Computed values

We ran vdW-DF-C09 on the (001) orthorhombic Co5FeMn6 surface [Immm] (film thickness 17.8 Å) and found that its density of states within about 0.2 eV of the Fermi level is 1.043 states/eV per atom, its spin polarisation near the Fermi level is 54.58 % and its largest spin moment on one atom is 3.202 μB.
We ran r²SCAN on the (010) surface of V4Pd [Fmmm] (8.5 Å film) and found that its density of states within about 0.2 eV of the Fermi level is 1.117 states/eV per atom.